| Crystal | Case | Theory | Remark | Result |
|---|---|---|---|---|
| single Mg-for-Mo substitution 2.4 Å deep in the Si-terminated (10-11) slab of hexagonal MoSi2 | - | r2SCAN+rVV10 on rescaled rev-vdW-DF2 geometries | the same calculation in rev-vdW-DF2 missed its lab check on pure metals; metastable, as a structure with a displaced host atom lies lower | Mg_Mo defect formation energy with chemical potentials from solid Mg and solid Mo 2.56 eV; E_segr from a like site at 4.6 Å depth to this site (negative if exothermic) -0.26 eV |
| stepped Rh(211) with one Rh atom at a depth of 4.5 Å replaced by Zr | - | RPBE on rescaled rev-vdW-DF2 geometries | the same calculation in rev-vdW-DF2 missed its lab check on pure metals | Zr_Rh defect formation energy with chemical potentials from solid Zr and solid Rh -1.93 eV |
| Zn on one top-plane N site of the N-terminated ε-TaN(10-11) surface | Zn moves off-site on relaxation | RPBE on rescaled rev-vdW-DF2 geometries | the same calculation in rev-vdW-DF2 missed its lab check on pure metals; metastable, as the impurity lies lower away from the site | substitution energy of Zn for N, Zn from solid Zn, N returned to gaseous NH3 minus 3/2 H2 1.63 eV; E_segr from a like site at 4.8 Å depth to this site (negative if exothermic) -5.19 eV |
| Nb replacing one Ni atom in the topmost atomic layer of the Ni-terminated (100) surface of δ-Ni2Si | lattice parameters b < a < c | r2SCAN+rVV10 on rescaled rev-vdW-DF2 geometries | the same calculation in rev-vdW-DF2 missed its lab check on pure metals; the clean slab may be magnetic | incorporation energy of Nb in place of Ni with respect to crystalline Nb and ferromagnetic crystalline Ni 0.99 eV |
| substitutional Ag at a site 2.5 Å below the Mo(111) surface | - | RPBE on rescaled rev-vdW-DF2 geometries | the same calculation in rev-vdW-DF2 missed its lab check on pure metals | Ag_Mo defect formation energy with chemical potentials from solid Ag and solid Mo 2.33 eV; E_segr from a like site at 5.2 Å depth to this site (negative if exothermic) 0.06 eV |
| one germanium atom incorporated on the silicon sublattice of TiSi at 0.7 Å below the Si/Ti-terminated (210) face | unit-cell axes b < c < a | RPBE on rescaled rev-vdW-DF2 geometries | the same calculation in rev-vdW-DF2 missed its lab check on pure metals | Ge_Si defect formation energy with chemical potentials from solid Ge and solid Si 0.16 eV; E_segr from a like site at 5.0 Å depth to this site (negative if exothermic) -0.30 eV |
| substitutional Co at a site 4.4 Å below the Ru(10-11) surface | - | rev-vdW-DF2 | this method missed its lab check on pure metals; a lower magnetic state may have been missed | energy of substituting an atom from ferromagnetic solid cobalt for ruthenium, with the removed atom going to solid ruthenium 0.37 eV |
| La_Ru in a-Ru70Ta30 | arithmetic mean over sites | RPBE on r2SCAN geometries | not checked against measurements; a learned potential made the glass | substitutional energy with respect to bulk lanthanum and bulk ruthenium 1.84 eV |
| Cu substituting for one N atom in the outermost layer of the TiN(100) surface | Cu moves off-site on relaxation | r2SCAN+rVV10 on rescaled rev-vdW-DF2 geometries | the same calculation in rev-vdW-DF2 missed its lab check on pure metals | substitution energy of Cu for N, Cu from solid Cu, N returned to gaseous NH3 minus 3/2 H2 3.13 eV |
| Ti_W in a-W39Si23N38 | arithmetic mean over sites | PBEsol on r2SCAN geometries | not checked against measurements; a learned potential made the glass | substitutional energy with respect to bulk titanium and bulk tungsten -1.99 eV |
| Bi_Ta in a-Ta50N32O18 | arithmetic mean over sites | r2SCAN | not checked against measurements; a learned potential made the glass | substitutional energy with respect to bulk bismuth and bulk tantalum 3.89 eV |
| single I-for-Ni substitution 4.3 Å under the terminating Al plane of NiAl(100) | - | rev-vdW-DF2 | this method missed its lab check on pure metals; the clean slab may be magnetic | ΔE_sub for μ(I) = E(HI gas) − ½ E(H2 gas) and μ(Ni) = E(FM solid Ni) 5.68 eV |